Computed values

PET-MAD-S 1.6 (machine-learned potential) predicts that a neutral Ga monovacancy (V_Ga) in orthorhombic La₃Zn₂Ga in Cmmm, #65 (relative to the pure elements, supercell of 24 atoms) has an E_form of 1.6 eV.